[TASK] SiO2 on Si(001) under 1.5% biaxial tension, Si dangling bond (backed by three Si, a centre of the Pb family) near the interface, depth in Si = 0.9 Å, relative to interface 1 (remark: one site in one model; one charge is only metastable; the same calculation in HSE06 failed its lab check): transition level above valence band of Si (+1/0) = -0.44 eV